Crystal; Symmetry; System; Method; Remark; Result
Hf2RuPd; Fm-3m, #225; -; r2SCAN-L; -; "average DOS within approximately ±0.2 eV of the Fermi level 0.718 states/eV per atom; avg. Fermi velocity v_F 4.570 10⁵ m/s"
Pb2CdS3; Immm, #71; -; r²SCAN; -; "lattice parameter along the a axis 4.054 Å; b-axis lattice constant 5.894 Å; c-axis lattice parameter 12.32 Å; calculated density 7.029 g/cm^3; average distance from each atom to its closest neighbor 2.803 Å"
Ag3Sn; Pm-3m, #221; -; mBEEF; -; average DOS within approximately ±0.4 eV of the Fermi level 0.317 states/eV per atom
LuCoZn; Imma, #74; -; HSE; -; ΔE_f 0.0 eV per atom
Sc2SnSi3O11; P1, #1; -; MS1; -; effective mass of electrons 0.82 m_e
germanium ditelluride; P4_12_12, #92; -; PET-MAD-S 1.6 (machine-learned potential); without LO-TO splitting; highest-frequency Γ mode without LO–TO splitting 249 1/cm
Ca4CoCuAg2N2; I4/mmm, #139; on the lattice of Sr4CoCuAg2N2; r²SCAN; -; "average DOS within approximately ±0.2 eV of the Fermi level 0.445 states/eV per atom; spin polarisation of the electronic states near the Fermi level -24.73 %; highest spin moment of any atom 1.671 μB"
Mg4Se3O; P-43m, #215; -; HSE; -; lowest q = 0 optical phonon frequency ν_opt (minus sign if imaginary) 86.76 1/cm
Zr2SSeTe2; P3m1, #156; -0.8% uniaxial strain along [11-20]; r2SCAN+D3(BJ); -; volume per atom 27 Å³ per atom
WSn3S3Se5; P3m1, #156; -; HSE03; -; calculated bandgap energy 0.0 eV
RbK2YI6; R-3; -; PET-OMat-S (machine-learned potential); -; elastic Debye temperature θ_D 109.9 K
Li2HgSe2; I4/mmm, #139; -; sX-LDA; -; calculated bandgap energy 0.8 eV